(0001) face of low quartz (SiO2), initially adsorbate-free and closed by Si–O–Si linkages, with HBr adsorbed to an areal density of 2.8 nm⁻², removal of one surface atom as H2O(g), surface area of 1.44 nm² per cell
functional: rev-vdW-DF2//r²SCAN+rVV10
remark: not checked against measurements; a rebuilt layer, which a real surface needn't reach; an upper bound
E_removal (easiest site found, any ligands from the surface): 2.56 eV